Calculated properties

gas-phase abstraction TS for SiH(CH₃)₃ + Cl → Si(CH₃)₃ + HCl, doublet path | ωB97X-D3(BJ) | Si-H distance (breaking bond) 1.77 Å | Mayer bond order of the breaking Si–H bond 0.45 | length of the developing chlorine–hydrogen bond 1.51 Å | Mayer bond order of the forming Cl-H bond 0.53
gas-phase oxidative addition Rh(MeCp) + SiHCl3 → RhH(SiCl3)(MeCp) | ωB97X-D3(BJ) (remark: an atom bridges the metal and another atom in the product) | internuclear distance R(Si-H) of the ruptured bond in the reaction product 2.27 Å | Mayer bond index for the cleaved Si-H bond in the product 0.15 | d(Rh–Si) of the new bond in the product 2.18 Å | Mayer bond order (MBO) of the newly formed Rh–Si bond in the product 0.98 | d(Rh–H) of the new bond in the product 1.56 Å | Mayer bond order (MBO) of the newly formed Rh–H bond in the product 0.77
intermediate in the aqueous oxidation of the Si-H bond of SiH-H on an edge of a ten-atom cage cut from silicon and capped with H, as on a (100) face (a cluster model of silicon) by H2O2 with NH3, 3 further explicit waters, etchant at 1 mol/L, its parts already together, multistep oxidation; at this point: adduct | B3LYP-D4/C-PCM | Si(central)–H(leaving) bond length 1.493 Å | Si-O bond length (entering group) 1.912 Å | angle of the new bond relative to the bond to the leaving group 90 °
the gas-phase ligand exchange SiH3N(CH3)2 + SiH(CH3)3 → SiH4 + Si(CH3)3(N(CH3)2) | ωB97X-D3(BJ) | Si–H internuclear separation for the new bond in the first-listed product 1.48 Å | Mayer bond order between the newly bonded Si and H atoms in the first product 0.96 | Si Hirshfeld charge (first product) 0.29 e | newly formed Si–N bond distance in product 2 1.74 Å | Mayer bond order (MBO) of the newly formed Si–N bond in the second product 1.07 | Hirshfeld charge of the silicon atom in the second product 0.41 e
saddle point for the gas-phase SiH₂I₂ + CH₃C(O)OH → SiHI₂OC(CH₃)(O) + H₂ protonolysis reaction, singlet path | ωB97X-D3(BJ) | Si-H distance (breaking bond) 1.66 Å | Mayer bond order of the breaking Si–H bond 0.48 | H-O distance (breaking bond) 1.22 Å | Mayer bond order of the breaking H–O bond 0.43 | length of the developing silicon–oxygen bond 1.77 Å | Mayer bond order of the forming Si-O bond 0.89
second transition state in the aqueous cleavage of the Si-H bond of SiH(GeH3)2-H (a cluster model of SiGe) by HF2⁻ with NH4⁺, 3 further explicit waters, etchant at 1 mol/L, its parts already together, associative path; at this point: Si-H breaks and H transfer | B3LYP-D4/C-PCM | Si(central)–H(leaving) bond length 1.847 Å | abs(ν_imag) 406 cm^-1
third transition state in the aqueous oxidation of the Si-H bond of Si(OH)-H on an edge of a ten-atom cage cut from silicon and capped with H, as on a (100) face (a cluster model of silicon) by H2O2 with HCl, 3 further explicit waters, etchant at 1 mol/L, its parts already together, multistep oxidation; at this point: H-O forms, Si-H breaks, O-O breaks and 2 H transfers | B3LYP-D4/C-PCM | Si(central)–H(leaving) bond length 1.558 Å | abs(ν_imag) 477 cm^-1
transition state in the aqueous cleavage of the Si-H bond of Si(SiH3)3-H (a cluster model of silicon) by water, 1 further explicit water, in pure water, direct path with no adduct; at this point: Si-O forms, Si-H breaks and 2 H transfers | B3LYP-D4/C-PCM | Si(central)–H(leaving) bond length 1.712 Å | abs(ν_imag) 562 cm^-1 | r(Si–O, forming) 1.750 Å | angle between the forming bond and the leaving-group bond 83 °
first transition state in the aqueous cleavage of the Si-H bond of SiH2(NH2)-H (a cluster model of hydrogen-rich nitride or polysilazane) by OH⁻, 3 further explicit waters, etchant at 1 mol/L, associative path; at this point: Si-O forms | B3LYP-D4/C-PCM | Si(central)–H(leaving) bond length 1.497 Å | abs(ν_imag) 49 cm^-1 | r(Si–O, forming) 2.832 Å | angle between the forming bond and the leaving-group bond 178 °